Computed values

Task: estimate the transition-state theory on r2SCAN+rVV10 result for tetrakis(dimethylamido)hafnium adsorbed on a full inhibitor layer of acetic acid (bound by AcOH + OH* → C2H3O2* + H2O; 3.9 per nm²) on amorphous Ta2O5 with 4.7 OH per nm² (1.27 nm² cell) (remark: not checked against measurements; one patch of a glass that a learned potential made; the slab has a lower form; with estimated vibrations).
Answer: base-10 logarithm of the rate constant for desorption of the intact molecule in s⁻¹ at 150 °C 12.8

Q: What does DFT-HSE06 give for Ge-doped wurtzite GaN with Ge on 18.8% of cation sites and charge-compensating vacancies on 6.25% of cation sites (stress-free, Ga36Ge9N48 SQS supercell, one configuration, monodomain) (remark: the same calculation in r2SCAN+rVV10 missed its lab check)?
A: The d33 is 2.8 pm/V, the d31 is -1.4 pm/V, the d15 is -3.1 pm/V and the film piezoelectric modulus d33,f under substrate clamping, along c is 2.14 pm/V.